Calculated properties

ωB97M-V/SMD//B3LYP-D4 with no outer waters run on water-solvated [Pd(C₅H₇O₂)(OH)(H₂O)] complex, square planar, singlet, ligand bound by 2 carbonyl O; ligand, in any protonation state: acetylacetonate finished: lowest Wiberg bond order from Pd to the ligand's carbonyl O = 0.33, highest Wiberg bond order from Pd to the ligand's carbonyl O = 0.39, Wiberg index for the palladium–hydroxide bond = 0.47, Wiberg bond index between palladium and the aqua ligand = 0.24